Computed values

compound, space group, system, functional, remark, result, observed
ditungsten nitride, P6_3/mmc, "neutral nitrogen vacancy (VN), N-rich conditions", r²SCAN, -, energy of formation 3.3 eV, -
Cu15Pt8Li, Fmmm, (113) slab, r²SCAN, "on the LiPt4Cu7 side of (113), O next to Cu and Li, H to Pt", "ΔE‡_diss(H2O*, r²SCAN) 0.61 eV; transition-state energy ETS for dissociative adsorption of H2O (r²SCAN) -0.02 eV", -
anti-Ruddlesden-Popper Sr4Sb2O, -, -, r2SCAN+rVV10, -, K0 47 GPa, -
Sn3WTeSe4, Pc, -, HSE06+D3, -, computed band gap Eg 1.2 eV, -
Ca4Ni3O10, Pbca, -, r²SCAN, -, E_form -2.0 eV atom⁻¹, -
Al12Ba7LiKO24Te, R3m, -, r²SCAN, -, mean atomic volume 20 A^3/atom, -
Ga4AsPS3, Pca2_1, substitutional germanium impurity at the arsenic site (GeAs), "r2SCAN+rVV10, against HSE06's band edges", -, depth of the impurity acceptor level above the top of the valence band 0.61 eV; depth of the deepest CTL from the closest band edge 0.61 eV, -
Sn3Al5In7Zr5, F222, (010) slab, LDA, -, work function Φ 4.3 eV, -
Ta3Te2, P4/nmm, -, r2SCAN+rVV10, -, shear modulus 22 GPa; Young's modulus E 59 GPa, -
diarsenic tritelluride, P2_1/c, -, r2SCAN+D4, -, net magnetic moment μ 0.0 μB per atom, -
SrO2, C2/c, -, r²SCAN, -, E_form -2.1 eV atom⁻¹, "SrO2 (I4/mmm): formation enthalpy -156.4 kcal/mol (single crystal, 298 K)"
ordered W0.5Mo0.5O3, P2_1/c, -, r2SCAN+U+rVV10, -, K0 70 GPa, -
nickelous oxide, P6_3/mmc, -, r2SCAN+U, -, highest magnetic moment on any atom 1.65 μ_B; spontaneous magnetization 0.00 T; ferromagnetic stabilization energy relative to the lowest competing magnetic order -86 meV per magnetic atom, "NiO (Fm-3m): ordered moment 1.81 μB (for Ni, neutron diffraction)"
LiNaSiB3, R-3m, -, r²SCAN, -, mass density 1.80 g cm⁻³; signed distance to the hull of all other phases (positive above) 27 meV per atom; cohesion energy 4.49 eV atom⁻¹, -
Rb2Ba4Sr2Ti7O20Cl2, Fmm2, -, r2SCAN+rVV10, -, E_form -3.3 eV atom⁻¹, -
Tc2Ti15Pb2Ca13O48, P1, -, r²SCAN, -, mean atomic volume 11 A^3/atom, -
USc6C6, R-3, -, r²SCAN, -, K0 128 GPa, -
YCdAsSe, C2/m, "neutral Se vacancy, Se-rich", r2SCAN+rVV10, -, energy of formation 4.7 eV, -
Pa3Ho3Ce2O16, Im-3m, -, HSE06, 4f levels left out, computed lowest direct bandgap 3.62 eV, -
ordered Ba0.2Sr0.8O, C2/m, (31-2) slab, r2SCAN+rVV10, -, electron affinity Eea calculated with a semilocal XC functional 0.54 eV; semilocal ionisation potential IP = E_vac − EV 3.88 eV, -
Nb2Na3KSbAsO12, C2/m, -, r²SCAN, -, signed distance to the hull of all other phases (positive above) 98 meV per atom, -
TiZn8Cu16Si7Te16S16, P2, -, r2SCANh, -, computed band gap Eg 1.5 eV, -
InPb2Te2Br, Immm, -, r2SCAN+rVV10, -, shear modulus 15 GPa; Young's modulus E 39 GPa, -
Pd3Se8, P2_1, (103) slab, r²SCAN, -, adsorption energy E_ads of H at the r2SCAN level -0.12 eV; E_ads of OOH (r2SCAN) 3.62 eV; E_ads(H) − E_ads(OOH) (r²SCAN) -3.74 eV, -